Simulation summary

According to HISS, C interstitial defect in the vicinity of the nitrided SiO2/4H-SiC{0001} polar-face interface (0.6 Å into the amorphous SiO2 from interface 2, the C face, (000-1), of 4H-SiC against nitrided SiO2, bonded to 1 C + 3 Si at charge +2, bonded to 1 C + 2 Si at charge -4) (remark: one site in one model; one charge is only metastable; includes a wider rearrangement of the stack; its rebonding leaves an atom further out short of a bond; the defect moves or rebonds away from this site; the same calculation in HSE06 missed its lab check) has a -1/-2 CTL referenced to the 4H-SiC VBM of 4.16 eV.
At the HSE06 level, interstitially incorporated H close to where the Al2O3 film meets the 4H-SiC(0001) substrate (2.5 Å into the 4H-SiC from interface 2, the C face, (000-1), of 4H-SiC against Al2O3, bonded to 1 C + 1 Si at charge +1, bonded to 1 C at charge -1) (remark: one site in one model; this method missed its lab check) shows a +1/-1 CTL referenced to the 4H-SiC VBM of 1.90 eV, an energy of the 4H-SiC CBM above the +1/-1 transition level of 1.23 eV, a thermodynamic transition level ε(+1/-1) relative to the valence band maximum of amorphous Al2O3 of 4.40 eV and an EC − Et (+1/-1, a-Al2O3) of 1.04 eV.